Calculated properties

We ran r2SCAN meta-GGA on YZr (Pbcm, no. 57) and found that its spontaneous magnetization is 0.041 T and its DOS spin polarization at E_F is 9 %.
When Ba3O9Rh2Ru (R3m, no. 160) is calculated with r2SCAN meta-GGA, the spontaneous magnetization is 0.11 T.
When Au3Ti4V (P4/mmm, no. 123) is calculated with r2SCAN meta-GGA, the spontaneous magnetization is 0.083 T and the DOS spin polarization at E_F is -6 %.
When BrCeO (P4/nmm, no. 129) is calculated with r2SCAN+rVV10, the spontaneous magnetization is 0.19 T.
We ran r2SCAN+U on BaO8P2Pu (C2/m, no. 12) and found that its spontaneous magnetization is 0.25 T.
When Ag2O8Rh3 (C2/m, no. 12) is calculated with r2SCAN meta-GGA, the spontaneous magnetization is 0.067 T and the DOS spin polarization at E_F is -43 %.
We ran r2SCAN meta-GGA on CaNi9Zn2 (P4/mbm) and found that its spontaneous magnetization is 0.39 T and its DOS spin polarization at E_F is -45 %.
We ran r2SCAN meta-GGA on Cl18EuK2Nb6 (R-3, no. 148) and found that its spontaneous magnetization is 0.12 T.
When CrSb2Sc6 (P-62m, no. 189) is calculated with r2SCAN meta-GGA, the spontaneous magnetization is 0.054 T and the DOS spin polarization at E_F is 41 %.
When AgCsPuS2Se (P21/m, no. 11) is calculated with r2SCAN+rVV10, the spontaneous magnetization is 0.27 T and the DOS spin polarization at E_F is 63 %.
When Cl6HPu (C2/c, no. 15) is calculated with r2SCAN+rVV10, the spontaneous magnetization is 0.16 T.
We ran r2SCAN+U on Mg30ZnVO32 (P4/mmm) and found that its spontaneous magnetization is 0.059 T.
When GdN7RaSi4 (P63mc, no. 186) is calculated with r2SCAN meta-GGA, the spontaneous magnetization is 0.51 T.
When CuHf3Zn3 (Imm2, no. 44) is calculated with r2SCAN meta-GGA, the spontaneous magnetization is 0.044 T and the DOS spin polarization at E_F is -2 %.
We ran r2SCAN meta-GGA on AmCs2F6 (P-3m1, no. 164) and found that its spontaneous magnetization is 0.31 T.
We ran r2SCAN meta-GGA on NbNiIrAl (I-4m2) and found that its spontaneous magnetization is 0.21 T and its DOS spin polarization at E_F is -34 %.
When AlSb3V12 (Pmmm, no. 47) is calculated with r2SCAN meta-GGA, the spontaneous magnetization is 0.047 T and the DOS spin polarization at E_F is -19 %.
We ran r2SCAN meta-GGA on Ni15Y2Zn2 (R-3m, no. 166) and found that its spontaneous magnetization is 0.28 T and its DOS spin polarization at E_F is -54 %.
We ran r2SCAN+U on F6FeRa (C2/m, no. 12) and found that its spontaneous magnetization is 0.39 T.
We ran r2SCAN+U on F6NaPuRb (P-31c, no. 163) and found that its spontaneous magnetization is 0.26 T.
We ran r2SCAN+U on SrMnO4 (P21/c) and found that its spontaneous magnetization is 0.14 T.
When BBrEu2N2 (R-3m, no. 166) is calculated with r2SCAN meta-GGA, the spontaneous magnetization is 1.31 T.
When Sr2PuNbO6 (C2/m) is calculated with r2SCAN meta-GGA, the spontaneous magnetization is 0.40 T.
When Ba3MgO6Rh (R-3c, no. 167) is calculated with r2SCAN meta-GGA, the spontaneous magnetization is 0.069 T.